When Zn solute in dinickel silicide [Pnma, no. 62] (chemical potentials bounded by the elemental phases or spontaneous vacancy formation, competing compounds not considered) is calculated with optB86b-vdW on r²SCAN geometries (remark: the same calculation in r2SCAN missed its lab check), the equilibrium activation energy Q for diffusion via Ni vacancies in the Ni-rich limit, measured from its lowest-energy site is 4.26 eV and the activation energy for Ni-vacancy-mediated diffusion at equilibrium under Si-rich conditions, referenced to the most stable site is 1.34 eV.

We ran RPBE on r²SCAN geometries on Co solute in Al$_{3}$Ni$_{2}$ [P-3m1, no. 164] (chemical potentials bounded by the elemental phases or spontaneous vacancy formation, competing compounds not considered) (remark: the same calculation in r2SCAN missed its lab check) and found that its equilibrium activation energy Q for diffusion via Ni vacancies in the Ni-rich limit, measured from its lowest-energy site is 4.45 eV and its activation energy for Ni-vacancy-mediated diffusion at equilibrium under Al-rich conditions, referenced to the most stable site is 2.96 eV.